First-principles data

crystal & symmetry & system & functional & computed band gap [eV] \\
\hline
Nb2CoAl4 & Cm & spins ferromagnetic & HSE06 & 0.00 \\